Simulation summary

We ran r2SCAN on an O interstitial defect in cubic indium nitride and found that its binding energy of a single interstitial O atom is -0.91 eV, its ΔV_rel(O_i) is 10.8 Å^3 and its M_tot(host cell + one O atom) − M_tot(host cell) is 0.00 μ_B.

When interstitial O in ScTaN2 (P63/mmc) is calculated with r2SCAN, the binding energy of a single interstitial O atom is -0.05 eV, the ΔV_rel(O_i) is 10.5 Å^3 and the M_tot(host cell + one O atom) − M_tot(host cell) is 0.00 μ_B.

We ran revTPSS on interstitial O in HfTaC (Pnma) and found that its binding energy of a single interstitial O atom is 4.17 eV, its ΔV_rel(O_i) is 0.7 Å^3 and its M_tot(host cell + one O atom) − M_tot(host cell) is 0.00 μ_B.

We ran r2SCAN on an O interstitial defect in Sc2Zn3Ga3 (Pmmm) and found that its binding energy of a single interstitial O atom is 2.90 eV, its ΔV_rel(O_i) is 8.7 Å^3 and its M_tot(host cell + one O atom) − M_tot(host cell) is 0.00 μ_B.

We ran r2SCAN on interstitial O in MgPt5 (Cmmm) and found that its binding energy of a single interstitial O atom is -0.73 eV, its ΔV_rel(O_i) is 12.3 Å^3 and its M_tot(host cell + one O atom) − M_tot(host cell) is 0.00 μ_B.

We ran r2SCAN on an O interstitial defect in V3B2 (P4/mbm) and found that its binding energy of a single interstitial O atom is 1.87 eV, its ΔV_rel(O_i) is 7.1 Å^3 and its M_tot(host cell + one O atom) − M_tot(host cell) is 0.00 μ_B.

When an O interstitial defect in La2Ir2Si (C2/c) is calculated with r2SCAN, the binding energy of a single interstitial O atom is 4.38 eV, the ΔV_rel(O_i) is 6.7 Å^3 and the M_tot(host cell + one O atom) − M_tot(host cell) is 0.00 μ_B.

When a native O interstitial in YBO3 (yttrium borate) (Cmcm) is calculated with r2SCAN, the binding energy of a single interstitial O atom is -1.17 eV, the ΔV_rel(O_i) is 7.7 Å^3 and the M_tot(host cell + one O atom) − M_tot(host cell) is 0.00 μ_B.